FeMnNi₂ (Pmmm, #47) ((001) biaxial strain, ε = +2%) was studied in DFT-PBEsol, where its magnetic moment equals 0.00 μB/atom.
MnTiO3 (R3c) was studied in DFT-PBEsol, where its enthalpy of formation equals -2.46 eV per atom. As measured, MnTiO3 (R-3) has a formation enthalpy of -1358.5 kJ/mol (298 K).
Within SevenNet-0 (machine-learned potential), Al₃As₂P (P3m1, #156) (+3% shear, axes [11-20] and [0001]) is found to have a strain energy Es of 2.006 meV atom⁻¹ and a shearing stress (τ) of 0.946 GPa.
hcp Ag (P63/mmc) was studied in revPBE+D3(BJ), where its density of states within about 0.2 eV of the Fermi energy equals 0.281 states/eV per atom.